Calculated properties

tetragonal Fe2OsO6 (P42/mnm)
functional: r²SCAN+U
density: 6.96 g/cm³
energy above competing phases: 13 meV/atom
states at Fermi level: 0.18 per eV per atom

orthorhombic SrMg2O3 (Cmc21)
functional: r²SCAN
density: 3.57 g/cm³
energy above competing phases: 123 meV/atom
cohesive energy: 5.14 eV/atom

tetragonal Mo9Ge (P-4m2)
functional: r²SCAN
density: 10.00 g/cm³
energy above competing phases: 79 meV/atom
cohesive energy: 5.44 eV/atom
states at Fermi level: 0.56 per eV per atom

triclinic Mg7Zn2Fe21O39N (P1)
functional: r²SCAN
density: 4.69 g/cm³
energy above competing phases: 62 meV/atom
cohesive energy: 5.12 eV/atom

monoclinic Ga2ZrO3 (P21/c)
functional: r²SCAN
density: 5.66 g/cm³
energy above competing phases: 53 meV/atom
cohesive energy: 5.72 eV/atom
states at Fermi level: 0.06 per eV per atom

orthorhombic KAg(NO3)F (P212121)
functional: r²SCAN
density: 3.58 g/cm³
energy above competing phases: 25 meV/atom
cohesive energy: 3.62 eV/atom

orthorhombic PdIn2Se4 (Imma)
functional: r²SCAN+rVV10
density: 6.29 g/cm³
energy above competing phases: 55 meV/atom
cohesive energy: 3.47 eV/atom
states at Fermi level: 0.24 per eV per atom

trigonal Y3B (P-31m)
functional: r²SCAN
density: 4.43 g/cm³
energy above competing phases: 38 meV/atom
cohesive energy: 4.84 eV/atom
states at Fermi level: 0.71 per eV per atom

tetragonal BaAuGaSe3 (P4cc)
functional: r²SCAN+rVV10
density: 6.66 g/cm³
energy above competing phases: 12 meV/atom
cohesive energy: 4.01 eV/atom

rhombohedral manganese titanate (R3c)
functional: r²SCAN+U
density: 4.65 g/cm³
energy above competing phases: 37 meV/atom
measured: density = 4.68 g/cm³ (LiNbO3 structure (MnTiO3-II))

rhombohedral Y2SeF4 (R-3m)
functional: r²SCAN+rVV10
density: 5.58 g/cm³
cohesive energy: 6.11 eV/atom

monoclinic Li2Ca2NdYF12 (Pc)
functional: r²SCAN0
density: 4.43 g/cm³
energy above competing phases: 34 meV/atom

tetragonal Li14ZnSn (P4/mmm)
functional: r²SCAN
density: 1.56 g/cm³
energy above competing phases: 32 meV/atom
cohesive energy: 1.79 eV/atom
states at Fermi level: 0.40 per eV per atom

orthorhombic Pd3B2 (Pnnm)
functional: r²SCAN
density: 9.35 g/cm³
energy above competing phases: 94 meV/atom
cohesive energy: 5.09 eV/atom
states at Fermi level: 0.28 per eV per atom

hexagonal InCrS2 (P63/mmc)
functional: r²SCAN
density: 4.82 g/cm³
cohesive energy: 3.72 eV/atom
states at Fermi level: 0.057 per eV per atom

rhombohedral Ac4NiMn3O12 (R-3)
functional: r²SCAN+U
density: 8.88 g/cm³
energy above competing phases: 0 meV/atom

AgRuS3 (P3m1)
functional: r²SCAN+rVV10
density: 5.76 g/cm³
energy above competing phases: 315 meV/atom
cohesive energy: 3.99 eV/atom
states at Fermi level: 0.73 per eV per atom

tetragonal Ba3Sc2Cr2Si2O5 (I4/mmm)
functional: SCAN
density: 4.91 g/cm³
states at Fermi level: 0.05 per eV per atom

rock-salt tantalum carbide (Fm-3m), spin-unpolarized
functional: r²SCAN
density: 14.43 g/cm³
cohesive energy: 8.47 eV/atom
states at Fermi level: 0.299 per eV per atom
measured: TaC (NaCl type, Fm-3m): density = 14.5 g/cm³ (X-ray density); TaC (NaCl-type, Fm-3m): cohesive energy = 8.485 eV per atom

cubic Mn3O2(OH)2 (I213)
functional: r²SCAN+U
density: 3.58 g/cm³
energy above competing phases: 87 meV/atom

BaTiO (P-1)
functional: r²SCAN
density: 4.43 g/cm³
energy above competing phases: 101 meV/atom
cohesive energy: 5.04 eV/atom
states at Fermi level: 0.65 per eV per atom

orthorhombic Ti2RhCu2Ge2Si2 (P212121), spin-unpolarized
functional: r²SCAN
density: 6.81 g/cm³
cohesive energy: 4.81 eV/atom
states at Fermi level: 0.368 per eV per atom

La2AlWN5 (Imm2)
functional: r²SCAN
density: 7.14 g/cm³
energy above competing phases: 181 meV/atom
cohesive energy: 6.10 eV/atom

Sc2Mg3Co3 (P-3m1)
functional: r²SCAN
density: 4.04 g/cm³
energy above competing phases: 52 meV/atom
cohesive energy: 3.55 eV/atom
states at Fermi level: 0.67 per eV per atom